CuGeF6 [P-1] by r2SCAN => free path beyond which half of the heat is carried at 300 K by the Boltzmann equation in r2SCAN 13.1 nm, share of the heat-carrying phonons' scattering that is by four-phonon collisions at 300 K by the Boltzmann equation in r2SCAN 11.6 %
LiBeAs [No. 129], bands: hse06, direction: fastest, kelvin: 300, field: 100, length: 50, screening: 0.0133 by ensemble Monte Carlo (on r2SCAN's valleys corrected by HSE06, with an input set by hand) (remark: with an input chosen by hand) => maximum drift velocity of electrons 1.39 10⁷ cm/s, field at which electrons reach 90% of their maximum velocity 20 kV/cm, fall of the electrons' velocity between the field of its maximum and twice that field 19 %, drift velocity of electrons at 100 kV/cm 0.95 10⁷ cm/s, mean energy of electrons at 100 kV/cm 0.318 eV, mean velocity of electrons over their first 50 nm at 100 kV/cm 1.83 10⁷ cm/s
perovskite strontium stannate [No. 62] by r2SCAN+rVV10 => bulk modulus 167 GPa
ScMn6Ge6 [No. 191] by r2SCAN+DMFT at 600 K with a fixed double counting, paramagnetic, with an assumed rate for phonons => resistivity at 600 K by DMFT 160 μΩ cm, Seebeck coefficient at 600 K by DMFT -4.2 μV/K